DFT results

Calculations on the (010) surface plane of AgGaTe₃Zn (space group Cm) with band alignment in G0W0 (on r2SCAN's bands) yield an E_vac − E_CBM (G0W0, most stable face) of 4.45 eV.
Calculations on the (010) surface of SrHgAs2O7 (space group P-1) with G0W0@r2SCAN, with the vacuum from r2SCAN yield an E_vac − E_CBM (G0W0, most stable face) of 4.44 eV and an IP (G0W0, most stable surface) of 8.38 eV.
With G0W0@r2SCAN, with the vacuum from r2SCAN, we obtain for the (100) surface of SrGeO3 (space group P21/c) an E_vac − E_CBM (G0W0, most stable face) of 2.61 eV and an IP (G0W0, most stable surface) of 8.80 eV.
Calculations on the (100) surface plane of BiO₄Sc (space group P2/c) with G0W0@r2SCAN, with the vacuum from r2SCAN (remark: about 1.4 eV more on a face of like energy) yield an E_vac − E_CBM (G0W0, most stable face) of 3.85 eV and an IP (G0W0, most stable surface) of 6.55 eV.
Calculations on the (011) surface plane of As₂O₈Zn₃ (space group P2₁/c) with G0W0@r2SCAN, with the vacuum from r2SCAN yield an E_vac − E_CBM (G0W0, most stable face) of 4.45 eV and an IP (G0W0, most stable surface) of 9.76 eV.
With G0W0@r2SCAN, with the vacuum from r2SCAN, we obtain for the (0001) surface plane of BaCa₂MgO₈Si₂ (space group P3̄) (remark: about 1.7 eV less on a face of like energy) an E_vac − E_CBM (G0W0, most stable face) of -0.32 eV and an IP (G0W0, most stable surface) of 7.80 eV.
Calculations on the (110) surface plane of cubic GaLaO₃ with G0W0@r2SCAN, with the vacuum from r2SCAN (remark: the crystal distorts in a learned potential) yield an E_vac − E_CBM (G0W0, most stable face) of 2.63 eV and an IP (G0W0, most stable surface) of 7.67 eV.